Computed values

At the LDA level, β-MoSi₂ (space group P6₂22, No. 180) (remark: doubtful: the gap is so narrow that the bands may be crossed or inverted) shows a computed E_g^dir of 0.505 eV.